## TaYN2 [Pnma], Se in dilute solid solution
DFT-r2SCAN results
heat of solution of selenium on the nitrogen sublattice: 1.10 eV
enthalpy of solution of Se substituting for N at the solubility limit: 3.77 eV
volume change per Se atom substituting for N: 15.2 Å^3